Computed values

Formula; Case; Functional; Remark; Highest force resisting detachment of HF from the surface [eV/Å]; Increase in HF height at maximum force F_max [Å]; HF desorption angle, measured from the normal as it comes clear [°]; Surface-parallel component of the HF translational energy at escape [eV]; Rotational and vibrational kinetic energy of HF on leaving the surface [eV]; Total kinetic energy of the slab atoms at the moment the HF comes clear [eV]
NH2/NH-covered β-Si3N4(0001) (6.0/6.0 per nm²) after addition of HF at 1.3 per nm²; recoil ejection of HF from the surface, 1.511 eV recoil of HF as a whole along the outward surface normal, no covalent bonds to the surface, F 0.94 Å below the highest atom, 1.50 nm² cell, 0 K, single trajectory; r2SCAN molecular dynamics; may be off, as the trajectory didn't conserve energy well; 0.63; 0.550; 33; 0.14; 0.02; 0.20